Simulation summary

orthorhombic MgY<sub>2</sub>Se<sub>4</sub> (No. 62) by r2SCAN+rVV10 => formation energy -2.0 eV/atom